When C on B's site next to a vacancy of N in h-BN (P63/mmc) (at the measured lattice, charge +1, spin 1/2, about C2v symmetry, nucleus: B with 3 N at 1.42 to 1.44 Å, 4.59 Å from the atom with the most spin) is calculated with HSE06 hybrid DFT (remark: in a test radical the isotropic part was over 25% off the all-electron value), the isotropic component of the boron-11 hyperfine interaction is 7.82 MHz and the b(¹¹B) (A∥ = a + 2b) is 0.96 MHz.